Computed values

* orthorhombic CrFe14Si (Cmmm, no. 65): r2SCAN meta-GGA density of states at the Fermi level 0.58 per eV per atom